At the BEEF-vdW level, monoclinic Bi₂O₂Se(100) surface (C2/c) (12.4 Å film) (remark: doubtful: it includes the strain energy of another functional's geometry) shows an E_surf of 0.23 J/m². According to DFT (PBEsol), a cobalt-for-platinum substitution in monoclinic Ca-Pt-Ga compound Ca₃Pt₂Ga₄ (C2/m) (1 in 6) has a density of states N(E) averaged over approximately EF ± 0.4 eV of 0.527 states/eV per atom.